Simulation summary

When a-Si–H (50 at.% Si and 50 at.% H, ρ = 1.691 g/cm³) is calculated with r²SCAN (remark: a learned potential made the glass), the static dielectric constant is 7.78.